r2SCAN+rVV10 run on Bi3NaCs2 (P6_3/mmc) finished: density = 6.49 g/cc, crystal binding energy relative to isolated atoms = 2.20 eV atom⁻¹
r²SCAN run on La3Rh9Ga2Ge4 (P-62m) finished: density = 9.36 g/cc, energy above the convex hull of competing phases = 2 meV atom⁻¹, crystal binding energy relative to isolated atoms = 5.45 eV atom⁻¹, electronic DOS g(EF) = 0.41 per eV per atom
r2SCAN+rVV10 run on TaHfCo2Te2 (R3m) finished: density = 9.33 g/cc, energy above the convex hull of competing phases = 245 meV atom⁻¹, crystal binding energy relative to isolated atoms = 5.32 eV atom⁻¹, electronic DOS g(EF) = 0.56 per eV per atom
r2SCAN+rVV10 run on SnAu2BaTe4 (I222) finished: density = 7.04 g/cc, energy above the convex hull of competing phases = 35 meV atom⁻¹, crystal binding energy relative to isolated atoms = 3.53 eV atom⁻¹
r²SCAN run on ThBi3O4F5 (P4/n) finished: density = 9.08 g/cc, energy above the convex hull of competing phases = 47 meV atom⁻¹, crystal binding energy relative to isolated atoms = 4.84 eV atom⁻¹
r2SCAN+U run on WNiF6 (R-3) finished: density = 5.78 g/cc, energy above the convex hull of competing phases = -48 meV atom⁻¹
r2SCAN+rVV10 run on BaSnS2 (R-3m) finished: density = 4.65 g/cc, crystal binding energy relative to isolated atoms = 4.34 eV atom⁻¹; vs observed: BaSnS2 (monoclinic, P21/c): density = 4.6298 g/cm³ (X-ray density)
r²SCAN run on ZnLuCsS3 (Cmcm) finished: density = 4.90 g/cc, energy above the convex hull of competing phases = -31 meV atom⁻¹, crystal binding energy relative to isolated atoms = 4.31 eV atom⁻¹
GGA-PBE run on MgCs2SiS4 (C2) finished: density = 2.79 g/cc, energy above the convex hull of competing phases = -6 meV atom⁻¹, crystal binding energy relative to isolated atoms = 3.71 eV atom⁻¹
r²SCAN run on NaAuC2O6 (Cmme) finished: density = 3.11 g/cc, energy above the convex hull of competing phases = 18 meV atom⁻¹, crystal binding energy relative to isolated atoms = 4.88 eV atom⁻¹
r2SCAN+U run on Cr3Zn3O8 (R-3m) finished: density = 5.50 g/cc, energy above the convex hull of competing phases = 28 meV atom⁻¹, electronic DOS g(EF) = 0.28 per eV per atom
r2SCAN+U run on Ti4Fe3CaO12 (Im-3) finished: density = 4.69 g/cc, energy above the convex hull of competing phases = 29 meV atom⁻¹
r2SCAN+rVV10 run on Ra2Fr3SbBr4 (R-3m) finished: density = 5.40 g/cc, energy above the convex hull of competing phases = 40 meV atom⁻¹
r2SCAN+rVV10 run on MnNi4Ge (F-43m) finished: density = 8.42 g/cc, crystal binding energy relative to isolated atoms = 4.56 eV atom⁻¹, electronic DOS g(EF) = 0.851 per eV per atom
r2SCAN+rVV10 run on β-titanium(III) bromide finished: density = 4.23 g/cc, energy above the convex hull of competing phases = -82 meV atom⁻¹, crystal binding energy relative to isolated atoms = 3.78 eV atom⁻¹; vs observed: TiBr3 (R-3): density = 4.4 g/cm³; TiBr3 (phase not stated): cohesive energy = 3.41 eV per atom (heats of formation)
r2SCAN+U run on TcCoNa2O4 (P2/m) finished: density = 5.08 g/cc, energy above the convex hull of competing phases = -3 meV atom⁻¹
r²SCAN run on Ni2Sc3Si (Cmcm) finished: density = 4.56 g/cc, energy above the convex hull of competing phases = 57 meV atom⁻¹, crystal binding energy relative to isolated atoms = 4.93 eV atom⁻¹, electronic DOS g(EF) = 0.69 per eV per atom
GGA-PBE run on MoLuCS (P6_3mc) finished: density = 9.00 g/cc, crystal binding energy relative to isolated atoms = 6.06 eV atom⁻¹, electronic DOS g(EF) = 0.53 per eV per atom
r²SCAN run on RbSi2As2 (C2/m) finished: density = 3.74 g/cc, crystal binding energy relative to isolated atoms = 3.52 eV atom⁻¹
GGA-PBE run on B20 RhGe (P213) finished: density = 9.68 g/cc, crystal binding energy relative to isolated atoms = 5.23 eV atom⁻¹, electronic DOS g(EF) = 0.18 per eV per atom; vs observed: RhGe (Pnma): density = 9.8 g/cm³
r²SCAN run on Pt2Ca2K (I4/mmm) finished: density = 6.07 g/cc, energy above the convex hull of competing phases = 201 meV atom⁻¹, crystal binding energy relative to isolated atoms = 3.85 eV atom⁻¹, electronic DOS g(EF) = 0.45 per eV per atom
r²SCAN run on NaSbN2 (I-42d) finished: density = 4.66 g/cc, crystal binding energy relative to isolated atoms = 3.24 eV atom⁻¹
GGA-PBE run on Au3RbO2 (P-3m1) finished: density = 7.22 g/cc, crystal binding energy relative to isolated atoms = 3.09 eV atom⁻¹
r²SCAN run on ZnBe4Mn (F-43m) finished: density = 4.46 g/cc, crystal binding energy relative to isolated atoms = 3.40 eV atom⁻¹, electronic DOS g(EF) = 0.184 per eV per atom
r2SCAN+rVV10 run on Eu2O2Br (C2/m) finished: density = 6.79 g/cc, crystal binding energy relative to isolated atoms = 5.46 eV atom⁻¹, electronic DOS g(EF) = 1.42 per eV per atom
r²SCAN run on Cs3NbSn5 (Cmcm) finished: density = 4.83 g/cc, energy above the convex hull of competing phases = 114 meV atom⁻¹, crystal binding energy relative to isolated atoms = 2.97 eV atom⁻¹, electronic DOS g(EF) = 0.34 per eV per atom
r2SCAN+U run on Fe2NiSbO6 (P1) finished: density = 6.01 g/cc, energy above the convex hull of competing phases = 39 meV atom⁻¹
PBE+U run on Rb3CrO(CO3)2 (Cmmm) finished: density = 3.59 g/cc
r²SCAN run on Al3AgZr2 (P6_3/mmc) finished: density = 5.76 g/cc, energy above the convex hull of competing phases = -27 meV atom⁻¹, crystal binding energy relative to isolated atoms = 4.68 eV atom⁻¹, electronic DOS g(EF) = 0.46 per eV per atom
GGA-PBE run on C15 Co2Ti finished: density = 7.47 g/cc, energy above the convex hull of competing phases = 9 meV atom⁻¹, crystal binding energy relative to isolated atoms = 5.42 eV atom⁻¹, electronic DOS g(EF) = 1.40 per eV per atom
r²SCAN run on AlMg2Si2N5 (Cc), non-spin-polarized finished: density = 3.18 g/cc, crystal binding energy relative to isolated atoms = 5.43 eV atom⁻¹
r2SCAN+rVV10 run on PtBr2 (platinum dibromide) (I4_1/a) finished: density = 6.35 g/cc, energy above the convex hull of competing phases = 95 meV atom⁻¹, crystal binding energy relative to isolated atoms = 3.23 eV atom⁻¹; vs observed: PtBr2 (phase not stated): density = 6.65 g/cm³ (298 K), cohesive energy = 2.96 eV per atom (heats of formation)